Relaxed structures from a DFT study of these cases:
- an O vacancy with added 2 H near the interface of Al2O3 on GaN(0001)
- an O vacancy near the interface of Al2O3 on GaN(0001)

They can include metastable forms and reference structures, such as a clean host or a free molecule. Learned potentials proposed many of the starting structures, and made any amorphous part.

A periodic cell (Al52Ga75H6N75O78, charge +2), relaxed in r2SCAN:
286
Lattice="11.4785 0 0 -0.4415 11.47 0 -0.3313 -0.3754 23.6772" pbc="T T T"
N 7.86 5.495 0.04
N 0.791 10.086 0.037
N 8.742 2.454 0.115
N 2.529 3.997 0.064
N 10.954 4.785 0.128
N 6.54 0.166 0.236
N 0.336 1.686 0.194
N 4.748 6.26 0.185
N 6.955 8.551 0.156
N 3.901 9.358 0.225
N 1.684 7.057 0.262
N 10.04 7.837 0.3
N 9.16 10.882 0.274
Ga 5.165 1.479 0.687
Ga 2.154 2.196 0.713
Ga 7.356 3.735 0.685
Ga 10.475 3.008 0.78
Ga 4.31 4.46 0.76
Ga 1.228 5.235 0.807
Ga 9.575 6.001 0.815
Ga 6.557 6.745 0.79
Ga 3.477 7.559 0.848
Ga 0.341 8.35 0.845
Ga 2.538 10.623 0.773
Ga 10.964 11.339 0.808
Ga 8.304 0.727 0.856
Ga 8.679 9.084 0.897
Ga 5.672 9.827 0.851
N 5.186 1.439 2.667
N 2.113 2.2 2.676
N 10.503 2.97 2.725
N 7.395 3.726 2.676
N 4.308 4.484 2.716
N 1.23 5.258 2.746
N 6.532 6.783 2.741
N 2.538 10.62 2.722
N 10.954 11.371 2.743
N 8.29 0.688 2.779
N 9.612 6.012 2.758
N 3.437 7.556 2.774
N 0.354 8.327 2.774
N 8.722 9.089 2.813
N 5.65 9.852 2.777
Ga 5.641 3.212 3.341
Ga 6.511 0.184 3.375
Ga 3.433 0.936 3.351
Ga 0.353 1.695 3.364
Ga 8.727 2.482 3.374
Ga 2.55 3.973 3.369
Ga 10.943 4.746 3.393
Ga 7.841 5.494 3.37
Ga 4.765 6.266 3.37
Ga 1.671 7.038 3.404
Ga 10.057 7.8 3.397
Ga 6.958 8.563 3.417
Ga 3.869 9.352 3.383
Ga 0.792 10.108 3.412
Ga 9.18 10.881 3.405
N 6.52 0.178 5.322
N 3.425 0.932 5.308
N 0.348 1.689 5.321
N 8.741 2.467 5.329
N 5.645 3.219 5.301
N 2.542 3.979 5.327
N 10.944 4.744 5.346
N 7.849 5.509 5.321
N 4.761 6.282 5.323
N 10.062 7.802 5.346
N 3.866 9.35 5.331
N 9.187 10.875 5.349
N 1.664 7.036 5.35
N 6.969 8.579 5.356
N 0.783 10.1 5.352
Ga 5.188 1.443 5.949
Ga 4.317 4.492 5.933
Ga 11.392 -0.088 5.992
Ga 8.293 0.678 5.958
Ga 2.104 2.196 5.973
Ga 10.509 2.958 5.98
Ga 7.408 3.731 5.958
Ga 1.225 5.254 5.989
Ga 9.611 6.017 5.968
Ga 6.533 6.787 5.958
Ga 3.433 7.559 5.955
Ga 0.344 8.314 5.989
Ga 8.747 9.087 5.977
Ga 5.636 9.862 5.955
Ga 2.545 10.623 5.973
N -0.072 -0.098 7.949
N 8.302 0.667 7.911
N 5.179 1.444 7.901
N 2.097 2.195 7.938
N 10.518 2.947 7.946
N 7.414 3.732 7.915
N 4.317 4.503 7.883
N 9.607 6.014 7.922
N 6.544 6.806 7.907
N 3.429 7.566 7.91
N 0.347 8.306 7.946
N 8.765 9.087 7.93
N 5.634 9.871 7.902
N 2.533 10.622 7.926
N 1.217 5.254 7.965
Ga 6.525 0.189 8.526
Ga 8.738 2.445 8.543
Ga 5.637 3.226 8.504
Ga 2.57 3.973 8.536
Ga 4.771 6.293 8.489
Ga 6.978 8.611 8.511
Ga 3.867 9.36 8.528
Ga 3.422 0.925 8.566
Ga 0.348 1.665 8.621
Ga 10.904 4.743 8.574
Ga 7.846 5.519 8.56
Ga 1.678 7.05 8.568
Ga 10.064 7.781 8.578
Ga 0.788 10.079 8.601
Ga 9.198 10.877 8.571
N 4.787 6.314 10.426
N 6.514 0.232 10.472
N 3.408 0.925 10.536
N 8.739 2.448 10.491
N 5.629 3.241 10.454
N 2.598 3.972 10.506
N 7.816 5.523 10.534
N 10.064 7.749 10.538
N 6.985 8.665 10.453
N 3.858 9.378 10.477
N 9.225 10.887 10.524
N 0.348 1.636 10.631
N 10.876 4.741 10.557
N 1.701 7.026 10.565
N 0.796 10.018 10.574
Ga 1.222 5.213 10.993
Ga 5.179 1.485 11.081
Ga 10.474 2.928 11.133
Ga 7.396 3.712 11.062
Ga 4.371 4.552 11.054
Ga 6.524 6.868 11.058
Ga 3.492 7.591 11.059
Ga 8.775 9.112 11.071
Ga 5.633 9.929 11.051
Ga 8.291 0.661 11.178
Ga 2.122 2.209 11.183
Ga 0.335 8.234 11.226
Ga 2.529 10.605 11.182
Ga 9.541 6.016 11.27
Ga -0.508 11.276 11.287
H 8.297 0.598 12.714
O 1.085 5.031 12.838
O 6.601 7.402 12.838
O 7.298 3.34 12.893
O 4.757 4.701 12.928
O 3.921 7.547 12.877
O 9.067 8.986 12.914
O 5.302 10.091 12.889
O 4.961 1.647 12.981
O 1.879 2.455 13.042
O 10.403 3.01 13.093
O 9.053 6.144 13.145
O 0.22 7.872 13.148
O -0.242 10.74 13.107
O 2.559 10.866 13.072
Al 4.654 -0.107 13.706
Al 8.165 7.683 13.661
Al 5.349 8.448 13.731
Al 5.616 3.221 13.753
Al 0.524 3.579 13.753
Al 8.733 2.905 13.894
Al 4.078 6.077 13.873
Al 0.865 6.406 13.909
Al 10.554 9.239 14.015
Al 1.141 11.137 14.308
H 3.211 9.05 14.499
Al 2.775 2.414 14.585
O 2.472 6.242 14.721
O 8.661 1.337 14.761
O -0.244 5.353 14.896
Al 9.376 5.756 14.919
O 6.91 8.692 14.851
O 4.029 9.372 14.916
O 4.133 3.503 14.99
O 5.589 0.32 15.124
O 5.077 6.885 15.066
O 9.577 7.659 15.111
O 3.11 0.754 15.165
O 8.953 4.059 15.167
O 0.763 9.554 15.192
O 9.46 10.28 15.208
O 0.467 0.762 15.255
O 6.647 2.935 15.26
O 1.326 3.166 15.336
Al 10.173 0.544 15.389
Al 7.043 1.156 15.638
O 7.546 5.983 15.727
Al 7.96 9.693 15.918
Al 6.495 7.361 16.127
Al 7.443 4.242 16.281
Al 4.483 0.789 16.521
Al 2.639 6.671 16.455
O 7.334 11.148 16.606
Al 0.621 2.072 16.67
Al 4.308 3.933 16.723
Al -0.018 5.28 16.678
Al 3.928 8.968 16.682
O 10.321 1.621 16.796
O 0.87 6.892 16.774
Al 0.794 8.785 16.761
O 9.826 5.907 17.02
Al 9.506 7.654 17.024
O 7.898 8.339 17.085
O 6.093 1.377 17.265
O 3.777 2.339 17.299
O 5.89 4.497 17.357
O 3.163 5.217 17.355
O 5.333 8.075 17.36
O 10.654 8.936 17.43
O 0.187 3.75 17.517
O 3.817 10.635 17.453
O 8.505 3.88 17.758
H 2.41 10.195 17.865
Al 9.486 2.486 18.049
Al 7.155 0.36 18.12
O 1.461 1.41 18.131
O 1.551 9.831 18.281
Al 9.051 5.387 18.719
O 8.478 1.22 18.79
Al 3.357 2.317 19.028
O 9.655 7.29 19.071
Al 5.063 7.662 19.069
Al 10.211 9.285 19.147
Al 1.483 0.039 19.231
Al 5.895 4.63 19.191
O 5.89 10.761 19.244
O 8.651 10.164 19.339
O -0.639 11.004 19.305
O 10.575 2.234 19.448
Al 0.328 3.518 19.376
O 2.173 3.658 19.385
Al 2.927 5.3 19.369
O 4.63 5.995 19.373
O 1.635 6.593 19.435
O 3.691 8.796 19.387
O 3.38 0.545 19.546
O 10.679 4.995 19.47
Al 4.12 10.634 19.453
Al 9.869 0.524 19.682
O 4.845 3.249 19.678
O 7.523 5.221 19.703
Al 1.952 8.349 19.721
Al -0.238 6.684 19.86
O 6.479 8.084 19.943
Al 7.112 9.665 19.871
O 0.166 8.532 20.005
O 1.59 -0.3 21.116
O 6.741 2.064 21.341
O 0.531 3.645 21.294
O 3.049 5.142 21.297
O 3.962 10.593 21.34
O 9.348 0.639 21.41
O 3.395 2.255 21.504
O 5.799 4.773 21.53
O 2.034 8.617 21.501
Al 5.261 2.932 21.579
O 8.96 3.861 21.576
O 10.79 6.343 21.584
O 7.25 9.75 21.632
Al 3.153 0.445 21.73
Al 7.595 5.132 21.671
O 8.012 6.922 21.728
O 4.81 7.636 21.733
O 10.037 9.255 21.684
Al 0.474 9.593 21.791
Al 8.351 2.135 21.914
Al 2.234 3.64 21.852
Al 10.604 4.524 21.932
Al 6.622 8.065 21.911
Al 4.473 5.885 22.015
Al 3.655 8.981 22.075
Al 8.772 10.481 22.138
Al 9.611 7.529 22.163
H 6.251 -0.239 22.893
H -0.024 1.294 22.85
H 1.355 6.708 22.919
N 5.257 2.858 23.641
N 3.089 0.503 23.662

A periodic cell (Al52Ga75H6N75O78, charge +2), relaxed in r2SCAN:
286
Lattice="11.4785 0 0 -0.4415 11.47 0 -0.3313 -0.3754 23.6772" pbc="T T T"
N 7.853 5.492 0.037
N 0.792 10.078 0.035
N 8.735 2.452 0.119
N 2.523 3.998 0.06
N 10.945 4.779 0.131
N 6.533 0.167 0.238
N 0.332 1.682 0.194
N 4.743 6.271 0.163
N 6.939 8.546 0.15
N 3.902 9.343 0.179
N 1.674 7.054 0.255
N 10.029 7.832 0.31
N 9.157 10.89 0.304
Ga 5.152 1.478 0.674
Ga 2.155 2.19 0.699
Ga 7.347 3.731 0.682
Ga 4.305 4.459 0.748
Ga 10.471 3.002 0.781
Ga 1.221 5.231 0.802
Ga 9.568 5.996 0.816
Ga 6.55 6.739 0.785
Ga 3.465 7.559 0.833
Ga 0.334 8.349 0.845
Ga 5.657 9.829 0.837
Ga 2.539 10.617 0.751
Ga 10.971 11.334 0.815
Ga 8.293 0.73 0.866
Ga 8.672 9.085 0.9
N 5.179 1.44 2.662
N 2.11 2.199 2.669
N 10.499 2.969 2.727
N 7.39 3.728 2.676
N 4.303 4.489 2.707
N 1.225 5.258 2.743
N 6.525 6.784 2.736
N 2.538 10.616 2.707
N 10.954 11.371 2.749
N 8.283 0.69 2.787
N 9.606 6.011 2.761
N 3.432 7.558 2.761
N 0.349 8.326 2.775
N 8.713 9.088 2.815
N 5.642 9.851 2.766
Ga 3.427 0.933 3.341
Ga 5.635 3.214 3.333
Ga 6.502 0.184 3.371
Ga 0.352 1.696 3.362
Ga 8.722 2.485 3.375
Ga 2.546 3.973 3.361
Ga 10.939 4.747 3.392
Ga 7.835 5.495 3.369
Ga 4.758 6.268 3.365
Ga 1.667 7.038 3.399
Ga 10.052 7.8 3.397
Ga 6.949 8.564 3.415
Ga 3.864 9.352 3.379
Ga 0.793 10.106 3.409
Ga 9.176 10.882 3.403
N 6.515 0.179 5.321
N 3.42 0.932 5.303
N 0.345 1.691 5.319
N 8.737 2.472 5.33
N 5.64 3.225 5.296
N 2.539 3.982 5.323
N 10.941 4.748 5.347
N 7.843 5.515 5.322
N 4.757 6.288 5.319
N 1.661 7.039 5.348
N 10.058 7.806 5.348
N 3.863 9.352 5.329
N 9.183 10.876 5.349
N 6.963 8.582 5.356
N 0.782 10.101 5.352
Ga 5.182 1.448 5.941
Ga 4.313 4.498 5.929
Ga 11.389 -0.086 5.989
Ga 8.291 0.681 5.952
Ga 2.101 2.2 5.968
Ga 10.507 2.961 5.977
Ga 7.403 3.736 5.955
Ga 1.222 5.259 5.988
Ga 9.607 6.021 5.968
Ga 6.527 6.792 5.959
Ga 3.429 7.563 5.954
Ga 0.341 8.316 5.99
Ga 8.741 9.089 5.978
Ga 5.631 9.864 5.956
Ga 2.542 10.626 5.972
N -0.076 -0.095 7.948
N 8.302 0.672 7.906
N 5.174 1.453 7.894
N 2.094 2.201 7.935
N 10.518 2.952 7.943
N 7.412 3.74 7.913
N 4.314 4.515 7.882
N 9.603 6.02 7.923
N 6.538 6.813 7.912
N 3.426 7.572 7.911
N 8.758 9.09 7.936
N 5.63 9.876 7.907
N 2.531 10.626 7.927
N 1.217 5.263 7.967
N 0.345 8.308 7.95
Ga 6.523 0.201 8.513
Ga 8.738 2.452 8.537
Ga 5.634 3.236 8.497
Ga 2.568 3.98 8.533
Ga 4.766 6.303 8.496
Ga 6.973 8.616 8.521
Ga 3.862 9.362 8.532
Ga 3.419 0.931 8.561
Ga 0.346 1.669 8.617
Ga 10.903 4.748 8.57
Ga 7.842 5.528 8.562
Ga 1.679 7.057 8.578
Ga 10.06 7.787 8.582
Ga 0.783 10.084 8.601
Ga 9.194 10.881 8.572
N 5.629 3.256 10.445
N 4.781 6.329 10.438
N 6.513 0.255 10.457
N 3.406 0.93 10.532
N 8.743 2.458 10.483
N 2.599 3.981 10.503
N 7.813 5.538 10.54
N 10.06 7.755 10.545
N 6.973 8.675 10.472
N 3.854 9.381 10.487
N 9.219 10.89 10.527
N 0.348 1.639 10.627
N 10.878 4.747 10.55
N 1.709 7.038 10.586
N 0.791 10.024 10.573
Ga 1.222 5.22 10.995
Ga 5.623 9.963 11.031
Ga 5.175 1.503 11.067
Ga 10.478 2.934 11.13
Ga 7.399 3.721 11.053
Ga 4.37 4.562 11.054
Ga 6.516 6.875 11.078
Ga 3.5 7.6 11.098
Ga 8.767 9.117 11.083
Ga 8.29 0.674 11.171
Ga 2.121 2.217 11.178
Ga 0.33 8.244 11.233
Ga 2.523 10.612 11.18
Ga 9.546 6.015 11.271
Ga -0.511 11.28 11.288
H 8.281 0.608 12.706
O 1.073 5.044 12.833
O 7.31 3.346 12.878
O 4.782 4.733 12.918
O 6.582 7.403 12.876
O 3.987 7.571 12.936
O 9.035 8.972 12.929
O 5.279 10.185 12.874
O 4.936 1.696 12.962
O 1.885 2.472 13.031
O 10.411 3.01 13.086
O -0.254 10.723 13.107
O 2.548 10.857 13.067
O 9.071 6.116 13.152
O 0.197 7.88 13.154
Al 4.601 -0.007 13.718
Al 5.625 3.248 13.742
Al 8.178 7.632 13.667
Al 5.362 8.589 13.679
Al 0.529 3.59 13.752
Al 8.741 2.901 13.885
Al 4.089 6.068 13.912
Al 0.861 6.419 13.912
Al 10.544 9.229 14.025
Al 1.137 11.108 14.305
Al 2.792 2.425 14.568
H 3.268 8.993 14.587
O 2.46 6.27 14.694
O 8.684 1.326 14.753
O -0.223 5.356 14.903
Al 9.402 5.732 14.949
O 6.822 8.641 14.886
O 4.139 3.529 14.965
O 4.095 9.305 14.992
O 5.623 0.343 15.096
O 3.176 0.759 15.109
O 9.517 7.661 15.12
O 0.492 0.757 15.24
O 6.665 2.938 15.226
O 8.979 4.03 15.174
O 0.765 9.552 15.219
O 9.45 10.277 15.195
O 1.343 3.164 15.326
O 4.941 6.616 15.344
Al 10.198 0.538 15.378
Al 7.076 1.154 15.618
O 7.56 5.942 15.682
Al 7.956 9.655 15.887
Al 6.441 7.231 16.071
Al 7.457 4.208 16.275
Al 2.733 6.698 16.426
Al 4.55 0.816 16.517
O 7.319 11.096 16.599
Al 0.645 2.08 16.661
Al 4.319 3.974 16.696
Al 0.042 5.315 16.687
O 10.348 1.623 16.778
O 0.926 6.929 16.768
Al 0.798 8.838 16.834
Al 3.832 9.062 16.814
O 9.845 5.885 16.979
Al 9.477 7.622 17.071
O 7.844 8.31 17.086
O 6.174 1.432 17.234
O 3.82 2.357 17.26
O 5.91 4.496 17.351
O 3.144 5.21 17.36
O 10.598 8.932 17.411
O 0.212 3.762 17.513
O 5.433 8.142 17.487
O 3.974 10.718 17.465
H 6.268 8.639 17.684
O 8.512 3.868 17.757
Al 9.508 2.478 18.032
Al 7.173 0.365 18.104
O 1.526 1.383 18.076
O 1.517 9.694 18.321
Al 9.048 5.366 18.72
O 8.515 1.199 18.772
Al 3.314 2.299 18.964
O 9.614 7.226 19.022
Al 1.555 -0.077 19.1
Al 10.235 9.335 19.118
Al 5.889 4.592 19.18
O -0.617 11.031 19.242
Al 2.889 5.304 19.338
O 5.907 10.797 19.261
O 10.595 2.237 19.432
Al 0.327 3.527 19.378
O 2.163 3.647 19.381
O 4.621 5.96 19.367
O 1.603 6.606 19.425
Al 5.01 7.642 19.391
O 3.691 8.812 19.363
O 8.673 10.168 19.388
Al 4.102 10.656 19.377
O 3.377 0.557 19.549
O 10.67 4.98 19.474
Al 1.882 8.406 19.633
Al 9.909 0.539 19.688
O 4.831 3.218 19.662
O 7.51 5.203 19.704
Al -0.264 6.675 19.863
O 6.547 8.148 19.943
Al 7.124 9.757 19.953
O 0.073 8.5 20.052
O 1.146 11.13 21.079
O 6.737 2.052 21.34
O 0.524 3.643 21.297
O 3.028 5.14 21.283
O 3.964 10.589 21.305
O 9.364 0.65 21.416
O 2.016 8.603 21.447
O 3.393 2.253 21.523
O 5.789 4.756 21.524
Al 5.242 2.907 21.557
O 8.951 3.853 21.578
O 10.761 6.327 21.586
O 4.803 7.619 21.589
Al 3.137 0.434 21.678
Al 7.586 5.123 21.666
O 8.009 6.919 21.73
O 10.021 9.265 21.741
O 7.245 9.787 21.698
Al 2.229 3.631 21.842
Al 0.466 9.579 21.777
Al 8.345 2.133 21.917
Al 10.595 4.516 21.934
Al 6.651 8.08 21.924
Al 4.457 5.857 21.999
Al 3.624 8.988 22.022
Al 9.609 7.532 22.173
Al 8.79 10.503 22.172
H -0.03 1.288 22.85
H 6.248 -0.235 22.895
H 1.342 6.705 22.912
N 3.083 0.494 23.64
N 5.253 2.857 23.638

A periodic cell (Al52Ga75H6N75O78, charge +2), relaxed in r2SCAN:
286
Lattice="11.4785 0 0 -0.4415 11.47 0 -0.3313 -0.3754 23.6772" pbc="T T T"
N 7.861 5.5 0.035
N 0.795 10.089 0.045
N 8.74 2.459 0.114
N 2.525 4.002 0.059
N 10.952 4.784 0.137
N 6.538 0.174 0.24
N 0.335 1.688 0.197
N 4.752 6.276 0.165
N 6.951 8.556 0.153
N 3.914 9.354 0.19
N 1.68 7.059 0.257
N 10.039 7.839 0.305
N 9.163 10.9 0.299
Ga 5.157 1.485 0.677
Ga 2.158 2.195 0.702
Ga 7.351 3.739 0.681
Ga 4.309 4.463 0.745
Ga 10.473 3.005 0.786
Ga 1.228 5.236 0.807
Ga 9.572 6.004 0.817
Ga 6.558 6.748 0.786
Ga 3.473 7.567 0.832
Ga 0.341 8.355 0.847
Ga 5.668 9.836 0.846
Ga 2.547 10.624 0.756
Ga 10.972 11.341 0.822
Ga 8.296 0.737 0.866
Ga 8.681 9.094 0.9
N 5.177 1.44 2.663
N 2.107 2.198 2.671
N 10.494 2.968 2.731
N 7.388 3.727 2.675
N 4.3 4.487 2.706
N 1.222 5.257 2.746
N 6.524 6.784 2.737
N 2.536 10.616 2.712
N 8.28 0.69 2.787
N 9.604 6.013 2.761
N 3.43 7.558 2.761
N 0.346 8.326 2.776
N 8.712 9.09 2.816
N 5.641 9.852 2.772
N 10.949 11.37 2.756
Ga 3.425 0.933 3.346
Ga 5.632 3.212 3.335
Ga 6.499 0.184 3.375
Ga 0.348 1.696 3.367
Ga 8.717 2.482 3.38
Ga 2.543 3.971 3.363
Ga 10.935 4.746 3.392
Ga 7.832 5.493 3.37
Ga 4.755 6.266 3.363
Ga 1.664 7.037 3.399
Ga 10.049 7.8 3.4
Ga 6.947 8.565 3.419
Ga 3.863 9.351 3.382
Ga 0.791 10.106 3.411
Ga 9.169 10.882 3.41
N 6.503 0.172 5.324
N 3.412 0.925 5.307
N 0.334 1.684 5.324
N 8.723 2.461 5.337
N 5.631 3.214 5.297
N 2.528 3.973 5.324
N 10.929 4.74 5.346
N 7.834 5.505 5.322
N 4.745 6.278 5.316
N 1.649 7.031 5.346
N 3.854 9.345 5.331
N 10.046 7.799 5.351
N 6.95 8.578 5.36
N 0.772 10.093 5.353
N 9.166 10.871 5.357
Ga 5.174 1.438 5.95
Ga 4.303 4.487 5.928
Ga 8.27 0.672 5.97
Ga 2.092 2.189 5.973
Ga 10.492 2.954 5.978
Ga 7.39 3.727 5.96
Ga 1.211 5.249 5.987
Ga 9.596 6.013 5.969
Ga 6.515 6.783 5.954
Ga 3.417 7.555 5.952
Ga 0.331 8.308 5.989
Ga 8.728 9.081 5.983
Ga 5.619 9.863 5.967
Ga 2.532 10.617 5.975
Ga 10.934 11.374 5.987
N -0.099 -0.115 7.945
N 8.265 0.656 7.93
N 5.16 1.436 7.901
N 2.079 2.181 7.941
N 10.495 2.94 7.944
N 7.392 3.725 7.918
N 4.298 4.493 7.878
N 9.587 6.005 7.926
N 6.518 6.798 7.901
N 3.403 7.558 7.905
N 0.328 8.295 7.95
N 8.737 9.074 7.942
N 5.609 9.874 7.92
N 2.514 10.61 7.929
N 1.197 5.246 7.965
Ga 8.717 2.437 8.544
Ga 5.615 3.214 8.512
Ga 2.553 3.965 8.528
Ga 4.744 6.286 8.481
Ga 6.943 8.599 8.515
Ga 3.843 9.343 8.54
Ga 6.486 0.192 8.575
Ga 3.413 0.911 8.568
Ga 0.321 1.651 8.602
Ga 10.886 4.733 8.575
Ga 7.82 5.515 8.558
Ga 1.658 7.038 8.575
Ga 10.046 7.772 8.579
Ga 0.767 10.07 8.598
Ga 9.17 10.869 8.571
N 4.745 6.306 10.406
N 6.448 0.245 10.545
N 3.389 0.895 10.534
N 8.72 2.433 10.491
N 5.608 3.228 10.455
N 2.578 3.956 10.499
N 7.787 5.521 10.532
N 10.044 7.74 10.548
N 6.933 8.642 10.458
N 3.827 9.347 10.488
N 9.186 10.87 10.528
N 0.309 1.608 10.603
N 10.856 4.727 10.564
N 1.671 7.008 10.584
N 0.773 10.007 10.575
Ga 7.376 3.702 11.043
Ga 1.203 5.189 11.004
Ga 8.718 9.088 11.029
Ga 2.092 2.177 11.114
Ga 10.456 2.91 11.128
Ga 4.355 4.545 11.051
Ga 6.467 6.843 11.069
Ga 3.466 7.564 11.097
Ga 5.592 9.914 11.081
Ga 8.254 0.655 11.194
Ga 5.097 1.519 11.198
Ga 0.317 8.227 11.228
Ga 2.517 10.583 11.18
Ga 9.514 6.002 11.264
Ga -0.539 11.251 11.273
H 8.303 0.587 12.728
O 7.324 3.348 12.877
O 4.819 4.811 12.879
O 1.115 4.975 12.86
O 6.493 7.322 12.862
O 3.84 7.477 12.922
O 8.925 8.942 12.879
O 5.26 9.988 12.906
O 4.646 2.045 13.019
O 1.847 2.309 12.964
O 10.437 2.976 13.092
O 9.044 6.131 13.147
O -0.263 10.66 13.126
O 2.519 10.772 13.073
O 0.199 7.885 13.204
Al 8.06 7.605 13.639
Al 5.645 3.375 13.741
Al 0.611 3.453 13.721
Al 5.219 8.391 13.799
Al 8.764 2.919 13.884
Al 4.015 6.007 13.932
Al 0.856 6.368 13.912
Al 10.37 9.181 13.918
Al 4.099 10.894 13.996
Al 1.154 11.233 14.244
Al 3.063 2.367 14.307
O 8.683 1.349 14.757
O 2.421 6.261 14.775
O 6.888 8.604 14.843
H 1.718 9.03 14.787
O -0.24 5.409 14.935
Al 9.404 5.763 14.932
O 5.585 0.441 14.99
O 4.144 3.719 14.959
O 4.149 9.388 15.014
O 3.151 0.711 15.105
O 9.546 7.705 15.095
O 6.657 2.983 15.226
O 1.486 3.076 15.237
O 8.986 4.057 15.164
O 4.994 6.814 15.175
O 9.462 10.277 15.163
O 0.478 0.702 15.251
O 1.088 9.57 15.297
Al 10.186 0.548 15.386
Al 7.049 1.182 15.566
O 7.557 5.96 15.657
Al 7.955 9.654 15.841
Al 6.477 7.267 16.067
Al 7.465 4.231 16.268
Al 4.539 0.831 16.49
Al 2.681 6.72 16.49
O 7.298 11.092 16.534
Al 0.732 2.091 16.601
O 10.395 1.667 16.745
Al 4.309 4 16.705
Al 0.008 5.336 16.703
Al 3.866 9.098 16.714
O 0.896 6.951 16.853
O 9.813 5.928 16.978
Al 9.52 7.681 17.047
Al 0.885 8.822 16.979
O 7.874 8.338 17.076
O 6.174 1.426 17.192
O 3.837 2.374 17.236
O 5.911 4.545 17.343
O 3.171 5.253 17.392
O 10.655 8.998 17.39
O 0.273 3.775 17.46
O 5.447 8.137 17.479
O 3.974 10.734 17.456
O 8.524 3.885 17.745
H 6.267 8.654 17.685
Al 9.522 2.488 17.995
Al 7.181 0.358 18.053
O 1.553 1.401 18.077
O 1.557 9.726 18.397
O 8.535 1.191 18.708
Al 9.059 5.396 18.697
Al 3.316 2.308 18.938
O 9.663 7.301 19.01
Al 1.567 -0.045 19.132
Al 10.247 9.336 19.132
Al 5.904 4.616 19.179
O 5.921 10.808 19.235
Al 0.344 3.544 19.341
O -0.604 11.046 19.252
O 10.595 2.265 19.407
O 2.178 3.664 19.374
O 10.71 5.024 19.397
Al 2.916 5.317 19.365
O 4.643 5.981 19.391
Al 5.031 7.66 19.373
O 3.719 8.826 19.409
O 8.684 10.181 19.379
Al 4.11 10.669 19.363
O 1.643 6.633 19.458
O 3.394 0.578 19.556
O 4.836 3.241 19.647
Al 9.913 0.555 19.668
O 7.532 5.232 19.692
Al 1.925 8.425 19.695
Al -0.231 6.698 19.86
O 6.563 8.165 19.94
Al 7.134 9.777 19.948
O 0.106 8.52 20.072
O 1.6 -0.314 21.094
O 6.748 2.073 21.326
O 0.53 3.668 21.276
O 3.047 5.146 21.293
O 3.984 10.614 21.312
O 9.367 0.667 21.397
O 3.407 2.27 21.529
Al 5.25 2.921 21.548
O 5.807 4.767 21.516
O 2.035 8.629 21.491
O 8.966 3.868 21.569
O 10.759 6.324 21.568
O 4.828 7.635 21.613
Al 3.158 0.452 21.684
Al 7.602 5.138 21.664
O 8.019 6.934 21.727
O 10.029 9.279 21.737
O 7.252 9.806 21.693
Al 2.234 3.64 21.841
Al 0.477 9.602 21.791
Al 8.352 2.147 21.912
Al 10.607 4.519 21.949
Al 6.662 8.096 21.925
Al 4.478 5.871 22
Al 3.655 9.011 22.032
Al 9.621 7.542 22.168
Al 8.798 10.52 22.166
H 6.25 -0.231 22.898
H -0.027 1.29 22.854
H 1.35 6.711 22.914
N 3.09 0.503 23.645
N 5.26 2.864 23.636
